With DFT (PBE), we obtain for monoclinic Ti5Nb in Cm a mean bond length at the Ti site for 12-fold coordination of 2.921 Å.